α-cristobalite SiO2(101) with 4.9 Si-H per nm², O atom (in OH; bonded to H, and to Si of the surface) of reacted atomic O (turned into OH (with H from the slab, on Si)), coverage 0.61 per nm² | r2SCAN on r2SCAN+rVV10 geometries (remark: other products may be lower) | Bader charge of O (ground state) -1.45 e | Bader charge of O (with the core hole, counting its charge) -0.82 e | adsorbate's gain of Bader electrons with the core hole (which overstates the charge transfer) 0.17
hydroxylated α-Al2O3(0001), with 15.3 bridging OH per nm², surface O atom (bonded to 2 Al, and to Al of the adsorbate; level with the adsorbate-free surface's top heavy atom) beside the adsorbed product of the step O-H* + AlMe2Cl → O-AlMeCl* + CH4, coverage 0.73 per nm² | r2SCAN on r2SCAN+rVV10 geometries (remark: the product may have lower forms) | Bader charge of O (ground state) -1.65 e | Bader charge of O (with the core hole, counting its charge) -0.93 e
HfO2(-111) (monoclinic, hydroxylated, 2.3 terminal OH nm⁻² + 2.3 bridging OH nm⁻²), surface O atom (bonded to 3 Hf; 1.7 Å below the surface's top heavy atom; one of 3 alike) | r2SCAN on r2SCAN+rVV10 geometries | Bader charge of O (ground state) -1.31 e | Bader charge of O (with the core hole, counting its charge) -0.79 e